formula; symmetry; case; method; remark; result
monoclinic HfO2; P21/c; Ti on Hf's site next to interstitial H, charge 0, spin 1/2, about C1 symmetry; HSE06; -; "net spin on all the H atoms 0.01 electrons; net spin on all the Hf atoms 0.01 electrons; net spin on all the O atoms 0.07 electrons; net spin on all the Ti atoms 0.90 electrons"
α-quartz silicon(IV) oxide; -; pair made of H at an interstitial site and interstitial O, charge 0, spin 1/2, about C1 symmetry; DD-PBE0 on HSE06 geometries; -; "net spin on all the H atoms 0.01 electrons; net spin on all the O atoms 1.00 electrons; net spin on all the Si atoms -0.02 electrons"
bixbyite diindium trioxide; -; pair made of N at the O position and H at an interstitial site, charge +1, spin 1/2, about C1 symmetry; r2SCAN on HSE06 geometries; this charge is never the stable one; "net spin on all the H atoms 0.00 electrons; net spin on all the In atoms -0.01 electrons; net spin on all the N atoms 0.82 electrons; net spin on all the O atoms 0.19 electrons"
hexagonal La2O3; P-3m1; vacancy of O next to interstitial H, charge -2, spin 3/2, on the O site with 4 La at a mean 2.39 Å, about C3v symmetry; DD-PBE0 on HSE06 geometries; the ground state is unsure; "net spin on all the H atoms 0.32 electrons; net spin on all the La atoms 1.71 electrons; net spin on all the O atoms 0.97 electrons"
elemental silicon; -; pair made of a Pt substitutional and H at an interstitial site, charge 0, spin 1/2, about Cs symmetry; DD-PBE0 on HSE06 geometries; -; "net spin on all the H atoms 0.01 electrons; net spin on all the Pt atoms 0.18 electrons; net spin on all the Si atoms 0.80 electrons"
sinoite (disilicon dinitride oxide); -; pair made of a N-on-O antisite defect and H at an interstitial site, charge -1, spin 1/2, about Cs symmetry; PBEsol on HSE06 geometries; this charge is never the stable one; "net spin on all the H atoms 0.09 electrons; net spin on all the N atoms 0.30 electrons; net spin on all the O atoms 0.10 electrons; net spin on all the Si atoms 0.51 electrons"
monoclinic zirconium(IV) oxide; -; H at an interstitial site, charge 0, spin 1/2, about C1 symmetry; HSE06; this charge is never the stable one; "net spin on all the H atoms 0.01 electrons; net spin on all the O atoms 0.30 electrons; net spin on all the Zr atoms 0.69 electrons"
hafnon (hafnium(IV) silicate); -; pair made of H at an interstitial site and H at an interstitial site, charge -1, spin 1/2, about C2 symmetry; r2SCAN on HSE06 geometries; this charge is never the stable one; "net spin on all the H atoms 0.64 electrons; net spin on all the Hf atoms 0.02 electrons; net spin on all the O atoms 0.27 electrons; net spin on all the Si atoms 0.06 electrons"
beta-Si3N4; P63/m; vacancy of N next to interstitial H, charge -3, spin 1/2, on the N site with 3 Si at a mean 1.74 Å, about Cs symmetry; PBEsol on HSE06 geometries; -; "net spin on all the H atoms 0.02 electrons; net spin on all the N atoms 0.31 electrons; net spin on all the Si atoms 0.67 electrons"
HfZrO4; Pc; interstitial H next to interstitial O, polar orthorhombic phase, Hf and Zr in alternate (001) planes, charge 0, spin 1/2, about C1 symmetry; DD-PBE0 on HSE06 geometries; this charge is never the stable one; "net spin on all the H atoms 0.00 electrons; net spin on all the Hf atoms -0.01 electrons; net spin on all the O atoms 1.02 electrons; net spin on all the Zr atoms -0.01 electrons"
rutile tin(IV) oxide; #136; pair made of N at the O position and H at an interstitial site, charge +1, spin 1/2, about Cs symmetry; r2SCAN on HSE06 geometries; a lower, rearranged state exists; "net spin on all the H atoms 0.00 electrons; net spin on all the N atoms 0.92 electrons; net spin on all the O atoms 0.10 electrons; net spin on all the Sn atoms -0.02 electrons"
rutile TiO2; P42/mnm; interstitial H, charge 0, spin 1/2, about C1 symmetry; r2SCAN on HSE06 geometries; -; "net spin on all the H atoms 0.00 electrons; net spin on all the O atoms 0.01 electrons; net spin on all the Ti atoms 0.98 electrons"
magnesium monoxide; -; pair made of H at an interstitial site and H at an interstitial site, charge -1, spin 1/2, about D2h symmetry; HSE06; this charge is never the stable one; "net spin on all the H atoms 0.66 electrons; net spin on all the Mg atoms 0.07 electrons; net spin on all the O atoms 0.26 electrons"
zinc monoxide; -; pair made of a Zn-site vacancy and H at an interstitial site, charge 0, spin 1/2, about C1 symmetry; DD-PBE0 on HSE06 geometries; -; "net spin on all the H atoms 0.00 electrons; net spin on all the O atoms 0.98 electrons; net spin on all the Zn atoms 0.02 electrons"